The Br_Se defect in V₂Se (No. 129) (1 in 8) was studied in r2SCAN+D3(BJ), where its density of states within about 0.4 eV of the Fermi level equals 0.761 states/eV per atom.